Calculated properties

We ran r²SCAN+rVV10 on the etch step (*O)2SiF2 + HCl(g) + H2O(g) → (*O)SiClF2 + *OH + H2O(g) (HCl breaking the Si-O back bond, with H2O as the proton's relay) on SiO$_2$(0001) (α-quartz, 9.7 geminal SiOH/nm²) (1.44 nm² cell) (remark: a proton is already shared or passed in the adsorbed state) and found that its zero-point energy correction to the co-adsorption energy of the two reactant molecules is 0.24 eV.
We ran r²SCAN+rVV10 on the etch step *Al + *OH + HF(g) + H2O(g) → *Al-F + H2O(g) + H2O(g) (HF turning OH into H2O, with H2O as the proton's relay) on α-Al$_2$O$_3$(1$\bar{1}$02) covered by 4.1 terminal OH and 4.1 bridging OH groups per nm² (1.22 nm² cell) and found that its zero-point energy correction to the co-adsorption energy of the two reactant molecules is 0.22 eV and its vibrational zero-point energy of the separated products relative to that of the separated reactants is 0.01 eV.